formula; symmetry; functional; E_form [eV/atom]
Sm2Ge2O7; #92; DFT (r2SCAN); -2.80
AlCuPt4; #65; DFT-PBEsol; -0.50
AlSc4Y7N12; #8; HSEsol; -1.87
BeZn2Te3; #44; r2SCAN+rVV10; -0.50
Ta12Nb3In3N7; P-31m; DFT (r2SCAN); -0.83
Ti6RbN8; #11; DFT (r2SCAN); -1.60
Sn2Al2CuAs5; #5; r2SCANh; -0.32
Al3Mg5CaK3P8; #1; DFT (r2SCAN); -0.88